reaction Si3H8* → SiH3SiH2* + SiH3* on Co/Si-terminated CoSi(100) precovered with 3.2 Me-amd per nm², 1.56 nm² cell, Me-amd: N,N'-dimethylacetamidinate; rev-vdW-DF2 (remark: the layer has a lower arrangement that the search missed; the barrier may be far too high, as the path may not begin at the reactant's lowest pose; the barrier may be too low, as DFT didn't follow the whole path); Si···Si distance in the TS, breaking bond: 3.34 Å; TS imaginary mode frequency with a frozen slab (absolute value): 92 1/cm; net Bader charge of the adsorbate at the transition state: -0.31 e; ZPVE correction to the forward barrier height: 0.02 eV
surface reaction Si3H8* → SiH3SiH2* + SiH3* over Si-terminated tetragonal MoSi2(112) pre-covered by 6.5 Br atoms per square nanometre, lateral cell area: 1.24 nm²; rev-vdW-DF2 (remark: the layer has a lower arrangement that the search missed; the barrier may be too high, as the path starts above the reactants' lowest state; the surface itself rearranges; the layer rearranges into a higher form than its reference, and a lower one may exist); Si···Si distance in the TS, breaking bond: 2.82 Å; TS imaginary mode frequency with a frozen slab (absolute value): 115 1/cm; net Bader charge of the adsorbate at the transition state: 0.27 e; ZPVE correction to the forward barrier height: 0.01 eV